Q: What does HSE06 give for the N_{i} defect in bixbyite In2O3 (space group Ia-3) (charge +1, spin 1, about C1 symmetry, nucleus: In with 6 O at 2.07 to 2.25 Å, 2.94 Å from the atom with the most spin) (remark: the isotropic part lacks core polarization)?
A: The Fermi contact hyperfine parameter a of ¹¹⁵In is 24.4 MHz and the anisotropic ¹¹⁵In hyperfine interaction constant b (A∥ = a + 2b) is 5.64 MHz.

Task: estimate the DD-PBE0 on HSE06 geometries result for the O_{i} defect in InGaZnO4 (space group P2/m) (Ga and Zn ordered in rows, charge +1, spin 1/2, about Cs symmetry, nucleus: In with 6 O at 2.16 to 2.24 Å, 4.64 Å from the atom with the most spin) (remark: the state is in doubt; the isotropic part lacks core polarization).
Answer: Fermi contact hyperfine parameter a of ¹¹⁵In -9.91 MHz and anisotropic ¹¹⁵In hyperfine interaction constant b (A∥ = a + 2b) 0.20 MHz